First-principles data

When an O vacancy near the interface of a-HfO₂ on ML WS₂ (a-HfO₂ side, 5.1 Å from interface 2, site with 3 Hf nearest neighbors) is calculated with TASK (remark: one site in one model; one charge is only metastable; the defect moves or rebonds away from this site; not converged with the cell's size; a lower structure may be missing; the same calculation in HSE06 missed its lab check), the energy separation from the monolayer WS₂ VBM up to the (+2/+1) transition level is 5.47 eV and the energy separation from the monolayer WS₂ VBM up to the (+2/0) transition level is 3.95 eV.